| compound | system | functional | remark | result |
|---|---|---|---|---|
| corundum (aluminium oxide) | C_O-Si_Al, charge +1, spin 1, about C1 symmetry, nucleus: O with 4 Al at 1.85 to 1.99 Å, 2.66 Å from the atom with the most spin | r²SCAN on HSE06 geometries | in a test radical the isotropic part was over 25% off the all-electron value | isotropic hyperfine parameter a for ¹⁷O -9.96 MHz; electron–nuclear dipolar coupling constant T for ¹⁷O (A∥ = A_iso + 2T) -4.59 MHz |
| m-hafnium dioxide | N_O-Zr_Hf, charge +2, spin 1/2, on the O site with 3 Hf at a mean 2.08 Å, about C1 symmetry, nucleus: O with 1 N at 1.38 Å, 2 Hf at 2.26 to 2.28 Å and 1 Zr at 2.28 Å, 1.38 Å from the atom with the most spin | DD-PBE0 on HSE06 geometries | - | isotropic hyperfine parameter a for ¹⁷O -12.6 MHz; electron–nuclear dipolar coupling constant T for ¹⁷O (A∥ = A_iso + 2T) -22.3 MHz; ¹⁷O CQ -11.6 MHz; Voronoi atomic spin population ρ 0.120 electrons |